Calculated properties

| crystal | case | functional | remark | result |
|---|---|---|---|---|
| uncharged 180° domain wall in an SnS-type monolayer of Sn2STe (Sn and S above, Sn and Te below) | started on a row with a lower metal, two walls per 6 cells | r²SCAN+rVV10 | not checked against measurements; the wall may be at a saddle, and functionals differ widely | wall line energy γ<sub>DW</sub> (negative values indicate a preference for stripes) 51.08 meV/Å; max. polar off-centering between DWs divided by the monodomain value 0.94 |
| uncharged 180° domain wall in an SnS-type monolayer of Sn2SeTe (Sn and Se above, Sn and Te below) | two domain walls in 10 unit cells, started at a row with the metal on top | DFT-PBEsol | not checked against measurements; the wall may be at a saddle, and functionals differ widely | wall line energy γ<sub>DW</sub> (negative values indicate a preference for stripes) 9.67 meV/Å; wall width from the steepest gradient between rows 11.5 Å; max. polar off-centering between DWs divided by the monodomain value 0.91 |
| uncharged 180° domain wall in a CuInP2S6-type monolayer of CuInP2Se6 | at +2% biaxial strain, started between two rows of mobile ions, two walls per 4 cells | r²SCAN+rVV10 | not checked against measurements; the wall may be at a saddle, and functionals differ widely | wall line energy γ<sub>DW</sub> (negative values indicate a preference for stripes) -7.56 meV/Å; wall width from the steepest gradient between rows 5.7 Å; max. polar off-centering between DWs divided by the monodomain value 1.02 |
| an uncharged 180° domain wall in a CuInP2S6-type monolayer of CuScP2Se6 | started between two rows of mobile ions, two walls per 2 cells | DFT-PBEsol | not checked against measurements; the wall may be at a saddle, and functionals differ widely | wall line energy γ<sub>DW</sub> (negative values indicate a preference for stripes) -9.48 meV/Å; max. polar off-centering between DWs divided by the monodomain value 1.1 |
| monolayer of SnS-type SnGeS<sub>2</sub> with Ge and S in the top sublayer and Sn and S in the bottom sublayer, containing an uncharged 180° domain wall | relaxation started from a wall between two rows, 6 cells per pair of walls | r²SCAN+rVV10 | not checked against measurements; the wall may be at a saddle, and functionals differ widely | wall line energy γ<sub>DW</sub> (negative values indicate a preference for stripes) 120.50 meV/Å; max. polar off-centering between DWs divided by the monodomain value 1.03 |